{"compound": "Cd2MgS2Te", "space_group": "I-4m2", "method": "SevenNet-l3i5 (machine-learned potential)", "wavenumber of the lowest-lying optical phonon at the Brillouin zone centre (negative if imaginary) [cm-1]": 38.24}
{"compound": "BaGaAlSe4", "space_group": "#125", "method": "DFT (PBEsol)", "me* [m_e]": 0.31}
{"compound": "Ag3InAl6", "space_group": "#164", "method": "DFT (PBEsol)", "remark": "without LO-TO splitting", "highest optical phonon frequency at Γ [cm-1]": 349}
{"compound": "LaCuSe2", "space_group": "C2/m", "method": "DFT (PBEsol)", "calculated direct gap Eg,dir [eV]": 1.507}
{"compound": "ScFe", "space_group": "#221", "method": "DFT (PBEsol)", "formation energy from the elements [eV per atom]": -0.05}
{"compound": "BaNa2SnS2Se2", "space_group": "C2", "method": "DFT (PBEsol)", "average distance from the Na site to its 5 nearest neighbors [Å]": 3.007}
{"compound": "HgHBr", "space_group": "#1", "method": "PET-OMat-S (machine-learned potential)", "mean atomic volume [Å3/atom]": 30.1}
{"compound": "W4Pd", "space_group": "#69", "method": "DFT (r2SCAN)", "remark": "without LO-TO splitting", "highest optical phonon frequency at Γ [cm-1]": 217}
{"compound": "BaAgCuSi", "space_group": "#160", "method": "DFT (PBEsol)", "mean atomic volume [Å3/atom]": 22.5}
{"compound": "Ta2Nb3W", "space_group": "Cmmm", "method": "PET-OMAD-S (machine-learned potential)", "transverse sound velocity vt of the polycrystalline aggregate [km/s]": 1.471, "Debye temperature ΘD from the average sound velocity [K]": 192.5}
{"compound": "Na2BiSbSe4", "space_group": "#10", "method": "DFT (r2SCAN)", "remark": "without LO-TO splitting", "highest optical phonon frequency at Γ [cm-1]": 182}
{"compound": "Nb2GaP", "space_group": "#166", "method": "DFT (r2SCAN)", "remark": "without LO-TO splitting", "highest optical phonon frequency at Γ [cm-1]": 415}